First-principles data

Mo$_{2}$Nb$_{3}$O$_{12}$ (Pbcn, No. 60) | r2SCAN | shear modulus G: 28 GPa | elastic modulus: 74 GPa
Ga24Al7SbN32 (P1) | r²SCANh | cell volume per atom: 11.2 A^3/atom